Computed values

crystal; system; functional; remark; ferroelectric switching barrier [meV per formula unit]
Gd-doped polar orthorhombic Hf0.5Zr0.5O2 (Pca2₁) with Gd on 6.25% of cation sites and charge-compensating vacancies on 1.56% of O sites; (001) thin film, +3% epitaxial strain, one Hf15Zr15Gd2O63 SQS supercell, lowest unconstrained path found for ferroelectric switching of 32 f.u.; HSE06 on r²SCAN+rVV10 geometries; "not checked against measurements; the path passes a structure below both polar states; its saddle is one of uniform reversal"; 16.1
Ca-doped polar orthorhombic Hf0.5Zr0.5O2 (Pca2₁) with Ca on 3.12% of cation sites and charge-compensating vacancies on 1.56% of O sites; (111) thin film, -3% epitaxial strain, one Zr16Hf15CaO63 SQS supercell, lowest unconstrained path found for ferroelectric switching of 32 f.u.; r²SCAN+rVV10; not checked against measurements; 22.8